## NiS₄Ti₂ [#12]
PBEsol+SOC results
density of states within about 0.4 eV of the Fermi level: 0.446 states/eV per atom

## AgAl₅ [#51]
r²SCAN-L results
density of states within about 0.4 eV of the Fermi level: 0.360 states/eV per atom

## Ag₇O₁₂Pr [#204], +0.75% uniaxial strain parallel to [110]
r²SCAN results
density of states within about 0.4 eV of the Fermi level: 0.312 states/eV per atom
energy relative to the unstrained cell: 0.256 meV/atom
uniaxial stress, positive in tension: 0.980 GPa

## Zr2Pt2Se5Te3 [Pm], +0.8% uniaxial strain along [100]
LDA results
density of states within about 0.4 eV of the Fermi level: 0.291 states/eV per atom

## Co₃Ni₅Si₄ [#156]
GGA-PBEsol results
density of states within about 0.4 eV of the Fermi level: 0.667 states/eV per atom
spin polarisation near the Fermi level: -1.21 %
largest spin moment on one atom: 0.074 μB

## BaCd₂ [#74]
WC results
density of states within about 0.4 eV of the Fermi level: 0.802 states/eV per atom

## CaInRh [#62]
HSE results
density of states within about 0.4 eV of the Fermi level: 0.425 states/eV per atom

## Cd3N2 [C2/m], on the lattice of Ca3N2
EV93 results
density of states within about 0.4 eV of the Fermi level: 0.231 states/eV per atom

## GeSi₃Sn₂ [#156]
vdW-DF2 results
density of states within about 0.4 eV of the Fermi level: 0.163 states/eV per atom

## Co₄Hf₃Ir₄Rh [#10]
GGA-PBEsol results
density of states within about 0.4 eV of the Fermi level: 1.092 states/eV per atom
spin polarisation near the Fermi level: -7.81 %
largest spin moment on one atom: 0.550 μB

## InN₂Y₃ [#194]
TM results
density of states within about 0.4 eV of the Fermi level: 0.372 states/eV per atom

## In5GaTe8 [I-4], at 0.5 GPa
r²SCAN results
density of states within about 0.4 eV of the Fermi level: 0.278 states/eV per atom

## Cr₁₀W [#12], +0.5% equibiaxial strain in (010)
HSE results
density of states within about 0.4 eV of the Fermi level: 0.439 states/eV per atom
energy relative to the unstrained cell: 1.085 meV/atom
mean in-plane stress, positive in tension: 2.952 GPa

## GaIn₃Mg₁₂Zn₂ [#174], +3% (10-10) biaxial strain, out-of-plane dimension fixed
HSE results
density of states within about 0.4 eV of the Fermi level: 0.359 states/eV per atom
energy relative to the unstrained cell: 11.85 meV/atom
mean in-plane stress, positive in tension: 2.620 GPa

## Cu₃Ge₂O₆Zn [#99]
r²SCAN+rVV10 results
density of states within about 0.4 eV of the Fermi level: 0.249 states/eV per atom
spin polarisation near the Fermi level: -10.86 %

## Cu₃Mo₁₃ [#38], +1.5% [100]/[001] shear strain
HSE results
density of states within about 0.4 eV of the Fermi level: 0.584 states/eV per atom

## C₁₂H₁₂Br₄CuN₂ [#2], +1.6% equibiaxial strain in (100)
r²SCAN+rVV10 results
remark: doubtful: a missing or small moment may come from starting with too little spin, or none
density of states within about 0.4 eV of the Fermi level: 0.084 states/eV per atom

## Al₈Fe₄Ti [#139], at 5 GPa
r²SCAN+rVV10 results
remark: doubtful
density of states within about 0.4 eV of the Fermi level: 0.435 states/eV per atom
spin polarisation near the Fermi level: -25.06 %
largest spin moment on one atom: 1.784 μB

## ZrRuFeSn [P-43m]
GGA-PBEsol results
density of states within about 0.4 eV of the Fermi level: 0.353 states/eV per atom
shear modulus (Hill average): 104.8 GPa
Young's modulus (Hill average): 267.6 GPa
highest zone-centre vibration of the computed cell: 257.6 cm⁻¹
energy relative to the F-43m order: -7.995 meV/atom
Poisson's ratio (Hill average): 0.277

## Ba₃Fe₂Se₉Sr [#156], at 1.5 GPa
r²SCAN results
remark: not the ground state
density of states within about 0.4 eV of the Fermi level: 0.481 states/eV per atom
largest spin moment on one atom: 3.429 μB
spin polarisation near the Fermi level: -0.26 %

## Pt₁₀TiZr [#12]
AM05 results
density of states within about 0.4 eV of the Fermi level: 0.793 states/eV per atom

## Ga₃MoZr₄ [#140], at 16 GPa
GGA-PBEsol results
density of states within about 0.4 eV of the Fermi level: 0.832 states/eV per atom

## Co₃NiSi₄Zr₄ [#121]
GGA-PBEsol results
density of states within about 0.4 eV of the Fermi level: 1.155 states/eV per atom

## Mg3WPt12 [P4/mmm]
TPSS results
density of states within about 0.4 eV of the Fermi level: 0.673 states/eV per atom